Computed values

Heusler AlTiRu₂ / r2SCAN meta-GGA / net spin moment: 0.00 μB per atom
Na₂Sr₄O₁₀ in P2₁/c / r2SCAN meta-GGA / V/N: 14.2 Å³/atom
Cr₂Ca₃O₈ in R-3c / r2SCAN meta-GGA / elastic shear modulus: 35 GPa / Young's modulus: 93 GPa
Ba2HoGaSe5 in Cmc21 / DD-r2SCANH (remark: 4f levels left out) / theoretical band-gap energy: 2.43 eV
AgCuWTe4 in I222 / HSE06 hybrid DFT / theoretical band-gap energy: 1.03 eV
Be₂YB₁₃ in C2/m / r2SCAN+rVV10 / mass per unit volume: 3.25 g/cc / cohesive energy of the solid: 6.09 eV per atom / N(EF): 0.007 per eV per atom
In₂Mg₉O₁₂ in C2/m / HSE06 hybrid DFT / theoretical band-gap energy: 4.91 eV
SnZnHgCuLi₃SiS₈(1 2 0) surface in P2 / r2SCAN meta-GGA / surface energy σ: 0.52 J/m2
AlZn₈Mg₇OF₃₁ in Cm / r2SCAN+rVV10 / formation energy from the elements: -3.21 eV per atom
TiNi₂Te₂ in Pnma / r2SCAN meta-GGA / elastic shear modulus: 17 GPa / Young's modulus: 43 GPa
cubic antiperovskite Ca₃GeO / r2SCAN meta-GGA / mass per unit volume: 3.33 g/cc / cohesive energy of the solid: 4.34 eV per atom
Cu2MgBeAl2Te4Se2 in P2 / HSE06 hybrid DFT / theoretical lowest direct bandgap: 2.01 eV / mass per unit volume: 4.79 g/cc / energy above the convex hull of competing phases: 55 meV/atom